ScCo$_{2}$ZnGe$_{2}$ in No. 164; HSE06 (remark: doubtful: it includes the strain energy of another functional's geometry); formation energy -0.22 eV/atom
SnPb$_{2}$CdTe$_{4}$ in No. 10; PBEsol; formation energy -0.31 eV/atom
Sr$_{2}$YCu$_{3}$O$_{6}$ in No. 123; MACE-MPA-0 (machine-learned potential); formation energy -2.03 eV/atom
Ta5W4Mo in P4/mmm; r2SCAN+SOC (remark: doubtful: it includes the strain energy of another functional's geometry); formation energy -0.12 eV/atom
Pt$_{4}$NiAg in No. 123; LDA (remark: doubtful: it includes the strain energy of another functional's geometry); formation energy -0.01 eV/atom
Sc$_{3}$Ir$_{2}$Sn in No. 123; r2SCAN+D3(BJ)-ATM; formation energy -0.98 eV/atom
Hf$_{2}$MoSi$_{2}$ in No. 127; PET-OMat-S (machine-learned potential); formation energy -0.77 eV/atom
Pd$_{4}$Se$_{2}$Te$_{5}$S in No. 1; rVV10; formation energy -0.25 eV/atom
MgSc$_{3}$Fe$_{2}$ in No. 123; r2SCAN-L (remark: doubtful: it includes the strain energy of another functional's geometry); formation energy -0.06 eV/atom
AcCN2F in P21/m; r2SCAN+SOC (remark: doubtful: it includes the strain energy of another functional's geometry); formation energy -1.95 eV/atom
ZrSnS$_{4}$ in No. 15, 2D slab, 1 ML; r2SCAN+D3(BJ); formation energy -1.09 eV/atom
TiRhCoZn in No. 216; OFR2 (remark: doubtful: it includes the strain energy of another functional's geometry); formation energy -0.55 eV/atom
In$_{8}$AlGaP$_{4}$Sb$_{6}$ in No. 5; LDA (remark: doubtful: it includes the strain energy of another functional's geometry); formation energy -0.11 eV/atom
CoAg$_{2}$Cu in No. 25; HSE06 (remark: doubtful: the run may have ended in a false, metastable or unconverged electronic or spin state); formation energy 0.16 eV/atom
Ti$_{4}$NiAl$_{7}$ in No. 71; r2SCAN-L (remark: doubtful: it includes the strain energy of another functional's geometry); formation energy -0.47 eV/atom
Hf$_{2}$Rh$_{6}$C in No. 225; PET-OMAD-S (machine-learned potential); formation energy -0.76 eV/atom